Calculated properties

Within r2SCAN, Cu14ZnSi (Amm2, orthorhombic) is found to have a 3d orbital population per Cu atom (occupied states) of 9.8, an EF-referenced center of mass of the occupied Cu 3d partial DOS of -3.16 eV, a 3d orbital population per Zn atom (occupied states) of 10, an EF-referenced center of mass of the occupied Zn 3d partial DOS of -8.05 eV, a 3p orbital population per Si atom (occupied states) of 3.5 and an EF-referenced center of mass of the occupied Si 3p partial DOS of -4.68 eV.

Y6Pt13Ga4 (Im-3m) was studied in r2SCAN, where its 4p orbital population per Ga atom (occupied states) equals 2.3 and its EF-referenced center of mass of the occupied Ga 4p partial DOS equals -4.15 eV.

Within r2SCAN, FeRh3Ir (P21/m, monoclinic) is found to have a 3d orbital population per Fe atom (occupied states) of 6.4, an EF-referenced center of mass of the occupied Fe 3d partial DOS of -3.61 eV, a 4d orbital population per Rh atom (occupied states) of 8.2, an EF-referenced center of mass of the occupied Rh 4d partial DOS of -3.04 eV, a 5d orbital population per Ir atom (occupied states) of 7.9 and an EF-referenced center of mass of the occupied Ir 5d partial DOS of -3.61 eV.

RbNaIrCl6 (P312, trigonal) was studied in r2SCAN+rVV10, where its 4p orbital population per Rb atom (occupied states) equals 6.0, its Rb 4p-band center vs. VBM (occupied states) equals -9.45 eV, its 5d orbital population per Ir atom (occupied states) equals 7.0, its Ir 5d-band center vs. VBM (occupied states) equals -3.05 eV, its 3p orbital population per Cl atom (occupied states) equals 5.5 and its Cl 3p-band center vs. VBM (occupied states) equals -2.38 eV.

Hf2Fe2Ir2GaAl (P-4m2, tetragonal) was studied in r2SCAN, where its 4s orbital population per Ga atom (occupied states) equals 1.1, its Ga 4s-band center vs. VBM (occupied states) equals -7.84 eV, its 4p orbital population per Ga atom (occupied states) equals 2.4, its Ga 4p-band center vs. VBM (occupied states) equals -4.01 eV, its 3p orbital population per Al atom (occupied states) equals 2.4 and its Al 3p-band center vs. VBM (occupied states) equals -3.92 eV.

VAl13 (C2/m) was studied in r2SCAN, where its 3d orbital population per V atom (occupied states) equals 4.3, its EF-referenced center of mass of the occupied V 3d partial DOS equals -1.89 eV, its 3p orbital population per Al atom (occupied states) equals 2.1 and its EF-referenced center of mass of the occupied Al 3p partial DOS equals -4.34 eV.

Within r2SCAN, Rb6SnF12 (R-3) is found to have a 2p orbital population per F atom (occupied states) of 5.7 and an EF-referenced center of mass of the occupied F 2p partial DOS of -2.37 eV.

orthorhombic Lu2W3O12 was studied in r2SCAN, where its 2p orbital population per O atom (occupied states) equals 4.8 and its O 2p-band center vs. VBM (occupied states) equals -1.76 eV.

Within r2SCAN, Ca8Ag2Ga (C2/m, monoclinic) is found to have a 4d orbital population per Ag atom (occupied states) of 9.9, an EF-referenced center of mass of the occupied Ag 4d partial DOS of -4.91 eV, a 4s orbital population per Ga atom (occupied states) of 1.7, an EF-referenced center of mass of the occupied Ga 4s partial DOS of -5.74 eV, a 4p orbital population per Ga atom (occupied states) of 3.8 and an EF-referenced center of mass of the occupied Ga 4p partial DOS of -1.15 eV.

ZrTaGa (Fmmm, orthorhombic) was studied in r2SCAN, where its 4p orbital population per Ga atom (occupied states) equals 2.5 and its EF-referenced center of mass of the occupied Ga 4p partial DOS equals -2.58 eV.

Within r2SCAN, Nb6Rh5Ir (Immm, orthorhombic) is found to have a 4d orbital population per Nb atom (occupied states) of 4.1, an EF-referenced center of mass of the occupied Nb 4d partial DOS of -2.51 eV, a 4d orbital population per Rh atom (occupied states) of 8.2, an EF-referenced center of mass of the occupied Rh 4d partial DOS of -2.97 eV, a 5d orbital population per Ir atom (occupied states) of 7.8 and an EF-referenced center of mass of the occupied Ir 5d partial DOS of -3.31 eV.

Within r2SCAN+U, BaPuCl4 (C2/c, monoclinic) is found to have a 5p orbital population per Ba atom (occupied states) of 5.8, a Ba 5p-band center vs. VBM (occupied states) of -14.26 eV, a 6d orbital population per Pu atom (occupied states) of 1.4, a 5f orbital population per Pu atom (occupied states) of 5.7, a Pu 5f-band center vs. VBM (occupied states) of -0.60 eV and a 3p orbital population per Cl atom (occupied states) of 5.6.

Within r2SCAN, CaPtGaSn (C2/m, monoclinic) is found to have a 5d orbital population per Pt atom (occupied states) of 9.1, an EF-referenced center of mass of the occupied Pt 5d partial DOS of -3.74 eV, a 4s orbital population per Ga atom (occupied states) of 1.3, an EF-referenced center of mass of the occupied Ga 4s partial DOS of -6.52 eV, a 4p orbital population per Ga atom (occupied states) of 2.4 and an EF-referenced center of mass of the occupied Ga 4p partial DOS of -3.06 eV.

ScCrIr2Sb2 (Pmn21) was studied in r2SCAN, where its 3d orbital population per Sc atom (occupied states) equals 1.8, its EF-referenced center of mass of the occupied Sc 3d partial DOS equals -2.18 eV, its 3d orbital population per Cr atom (occupied states) equals 4.9, its EF-referenced center of mass of the occupied Cr 3d partial DOS equals -1.81 eV, its 5d orbital population per Ir atom (occupied states) equals 8.2 and its EF-referenced center of mass of the occupied Ir 5d partial DOS equals -2.91 eV.

Within r2SCAN+U, RaCe2VO5 (Immm, orthorhombic) is found to have a 2p orbital population per O atom (occupied states) of 4.9 and an O 2p-band center vs. VBM (occupied states) of -4.45 eV.

MgPd5Au6 (Immm, orthorhombic) was studied in r2SCAN, where its 4d orbital population per Pd atom (occupied states) equals 9.5, its EF-referenced center of mass of the occupied Pd 4d partial DOS equals -2.15 eV, its 5d orbital population per Au atom (occupied states) equals 9.7 and its EF-referenced center of mass of the occupied Au 5d partial DOS equals -4.24 eV.

Within r2SCAN+rVV10, Rb2K2ZnSb2 (R-3m, rhombohedral) is found to have a 5s orbital population per Sb atom (occupied states) of 1.8, a Sb 5s-band center vs. VBM (occupied states) of -7.94 eV, a 5p orbital population per Sb atom (occupied states) of 4.7 and a Sb 5p-band center vs. VBM (occupied states) of -0.74 eV.

Within r2SCAN, SrRhZn (Pnma, orthorhombic) is found to have a 4d orbital population per Rh atom (occupied states) of 9.0, an EF-referenced center of mass of the occupied Rh 4d partial DOS of -1.57 eV, a 3d orbital population per Zn atom (occupied states) of 10 and an EF-referenced center of mass of the occupied Zn 3d partial DOS of -6.93 eV.

Y4C (P-3m1, trigonal) was studied in r2SCAN, where its 4d orbital population per Y atom (occupied states) equals 1.9, its EF-referenced center of mass of the occupied Y 4d partial DOS equals -1.29 eV, its 2p orbital population per C atom (occupied states) equals 3.4 and its EF-referenced center of mass of the occupied C 2p partial DOS equals -2.04 eV.

InZr4Te8 (R-3m, rhombohedral) was studied in r2SCAN+rVV10, where its 5s orbital population per In atom (occupied states) equals 1.6, its EF-referenced center of mass of the occupied In 5s partial DOS equals -4.27 eV, its 5p orbital population per In atom (occupied states) equals 1.4, its 4d orbital population per Zr atom (occupied states) equals 2.9, its EF-referenced center of mass of the occupied Zr 4d partial DOS equals -2.96 eV and its 5s orbital population per Te atom (occupied states) equals 1.8.

Within r2SCAN, YIrSn2 (Cmcm) is found to have a 4d orbital population per Y atom (occupied states) of 2.1, an EF-referenced center of mass of the occupied Y 4d partial DOS of -3.01 eV, a 5d orbital population per Ir atom (occupied states) of 8.2, an EF-referenced center of mass of the occupied Ir 5d partial DOS of -3.10 eV, a 5s orbital population per Sn atom (occupied states) of 1.3 and an EF-referenced center of mass of the occupied Sn 5s partial DOS of -8.30 eV.

Within r2SCAN, BiF4 (I41/amd) is found to have a 6s orbital population per Bi atom (occupied states) of 1.5, an EF-referenced center of mass of the occupied Bi 6s partial DOS of -8.34 eV, a 6p orbital population per Bi atom (occupied states) of 0.9, an EF-referenced center of mass of the occupied Bi 6p partial DOS of -5.11 eV, a 2p orbital population per F atom (occupied states) of 5.5 and an EF-referenced center of mass of the occupied F 2p partial DOS of -3.39 eV.

Within r2SCAN+U, Ca2MnTa2O8 (C2/c, monoclinic) is found to have a 3d orbital population per Mn atom (occupied states) of 5.1, a Mn 3d-band center vs. VBM (occupied states) of -2.27 eV, a 5d orbital population per Ta atom (occupied states) of 2.4, a Ta 5d-band center vs. VBM (occupied states) of -4.58 eV, a 2p orbital population per O atom (occupied states) of 5.1 and an O 2p-band center vs. VBM (occupied states) of -3.25 eV.

Within r2SCAN+U, La2FePtO6 (P-1) is found to have a 5d orbital population per Pt atom (occupied states) of 7.6, a Pt 5d-band center vs. VBM (occupied states) of -4.45 eV, a 2p orbital population per O atom (occupied states) of 4.9 and an O 2p-band center vs. VBM (occupied states) of -3.99 eV.